Calculated properties

formula, symmetry, theory, bulk modulus [GPa]
ScTe2, "P-3m1, trigonal", r²SCAN+rVV10, 28